crystal; case; method; remark; log10 of the rate constant of the reaction from the adsorbed state in s⁻¹ (250 °C)
hydroxylated m-HfO2(-111) (2.3 terminal OH/nm², 2.3 bridging OH/nm²); reaction MoF6 → MoF5* + F*, 1.31 nm² periodic slab, gas held at 10 Pa; transition-state theory on rev-vdW-DF2//r²SCAN+rVV10; "this method missed its lab check on sticking probabilities; a higher saddle may lie on the way; an unconfirmed saddle; from a constrained structure, not a true saddle; includes a rearrangement of the surface; other bonds change too; the adsorbed and transition states count from slightly different forms of the surface; the adsorbed molecule has a nearly broken bond"; 6.5